{"formula": "IrRuMoSi3", "sg": "Pmm2, orthorhombic", "xc": "HISS", "DOS within ~0.4 eV of E_F [states/eV per atom]": 0.352}